[MACE-MPA-0 (machine-learned potential)] VAl5 [P6322]: mean atomic volume = 15.0 Å^3/atom
[DFT-PBEsol] HoCuAs₂ [P4/nmm], (101)-oriented surface, slab thickness = 3.6 Å: mean nearest-neighbor separation = 2.516 Å, separation of the film's two opposite outermost atomic planes = 3.177 Å, separation of the closest pair of atoms = 2.354 Å
[DFT-PBEsol] Y2PtIn [P4/mmm], (110) surface, 5.0 Å film: work function = 3.30 eV
[DFT (LDA)] Pd₂AgS₃ [P3̄m1], neutral Vac(Pd) defect (6-fold site), 36-atom cell, chemical potentials of the pure elements (remark: doubtful: it includes the strain energy of another functional's geometry): defect formation enthalpy ΔHf = 2.74 eV
[DFT-HSE06] Sc₄Co₂Cu [R3̄m]: calculated band gap = 0.00 eV
[DFT (LDA)] ZrAuAl2 [P4/mmm], Pt substituting for Au, 1 in 8: density of states N(E) averaged over approximately EF ± 0.4 eV = 0.405 states/eV per atom
[DFT-r2SCAN] MgHg₂Zn₂Te₅ [R3m], (112̄0)-oriented surface, slab thickness = 4.5 Å: surface energy γ = 0.20 J/m²
[DFT-PBEsol] Mg2CdZn3Te6 [P1], Au substituting for Mg (site 2 of 2), 1 in 4: substitution energy E_sub = 2.19 eV
[PET-OMat-S (machine-learned potential)] orthorhombic NiGe [Pnma], (001) surface, 11.5 Å film: surface energy γ = 1.25 J/m²
[DFT (LDA)] ZrNi3Ge2 [P63/mmc], neutral Zr vacancy, 36-atom cell: density of states N(E) averaged over approximately EF ± 0.4 eV = 0.631 states/eV per atom
[r2SCAN+rVV10] Zr₂Ge [P6̄2m] (remark: doubtful: it includes the strain energy of another functional's geometry): formation energy per atom = -0.80 eV per atom
[DFT-HSE06] TiGa₂F₈ [C2/m], (010)-oriented surface, slab thickness = 10.3 Å: calculated lowest direct bandgap = 2.414 eV
[DFT-PBEsol] Hf₃TiIn [Cmcm], (001)-oriented surface, slab thickness = 4.4 Å: density of states N(E) averaged over approximately EF ± 0.2 eV = 1.216 states/eV per atom
[PET-OMat-S (machine-learned potential)] Ge₃SSeTe [Cm]: bulk modulus = 32 GPa
[mBEEF] ZrNbFe2P2 [Pmn21]: formation energy per atom = -0.88 eV per atom
[DFT (LDA)] CuAl₃ [P3̄m1], Si(Al) defect (site 3 of 7), doped with 2.08% silicon: density of states N(E) averaged over approximately EF ± 0.4 eV = 0.356 states/eV per atom
[PBEsol+SOC] alpha-magnesium sesquicarbide: calculated maximum bandgap in the neighbourhood of the Fermi energy = 1.587 eV, calculated E_LUMO − E_HOMO = 1.587 eV
[DFT-r2SCAN] CuTiO3 [P-1]: lattice parameter a = 4.894 Å, lattice constant b = 5.101 Å, c lattice constant = 5.250 Å
[DFT-r2SCAN] Ta2Mn3Ge [P63/mmc]: lattice parameter a = 4.896 Å, c lattice constant = 7.954 Å
[DFT-PBEsol] La3Pd4Ge4 [C2/m], Bi substituting for Ge (5-fold site), 1 in 12: density of states N(E) averaged over approximately EF ± 0.4 eV = 0.656 states/eV per atom
[SG4] SrZn₂AlSi [I4mm], (100)-oriented surface, slab thickness = 10.6 Å: work function = 3.47 eV
[SOGGA] Mg₃La₂YZn₆In₃ [F222]: calculated band gap = 0.00 eV
[LAK] Bi₂Sb₂Se₃Te₃, S(Se) defect (3-fold site) in a sheet, 1 out of 6 (remark: doubtful): E_vac − E_VBM = 5.46 eV
[r2SCAN+SOC] LaIrGeN [P4/nmm], (100) surface, 12.1 Å film: work function = 3.19 eV
[DFT-PBEsol] ZrV₄Mo [F4̄3m], neutral Va(V) defect, 24-atom cell, chemical potentials of the pure elements: defect formation enthalpy ΔHf = 2.46 eV
[r2SCAN+rVV10] Rb₂PdF₃Br [Amm2] (remark: doubtful): mh* (harmonic average over directions) = 2.364 m_e
[MS0] open-framework silicon (Si24), Te(Si) defect (site 2 of 3), 1 out of 36 (remark: doubtful): M_tot per cell = 0.223 Bohr magnetons, highest spin moment of any atom = 0.033 Bohr magnetons
[DFT-r2SCAN] K₃Cu₃As₂ [R3̄m], neutral Vac(Cu) defect, 32-atom supercell: largest displacement of a host atom = 0.207 Å
[r2SCAN+D3(BJ)-ATM] Y₃ScAg₂ [P4/mmm], (101)-oriented surface, slab thickness = 6.8 Å: surface energy γ = 1.27 J/m²
[r2SCAN+SOC] Ag₃In₄Sn [P3m1], Pb(Sn) defect, 1 out of 4 (remark: doubtful: the cells may differ in a second way, such as a distortion that only some of them made, so their differences needn't come from the stated change): density of states N(E) averaged over approximately EF ± 0.4 eV = 0.368 states/eV per atom
[r2SCAN+D3(BJ)] C₃NH₅Br [P1̄], 2D slab, 1 layer thick (remark: doubtful): mh* (harmonic average over directions) = 3.649 m_e
[DFT-HSE06] CaCu₂Al, (112̄0) slab, film thickness ~10 Å: calculated band gap = 0.00 eV